Calculated properties

With r2SCAN, we obtain for C3Nb2Zr (C2/m, monoclinic) an E_f of -0.77 eV atom⁻¹.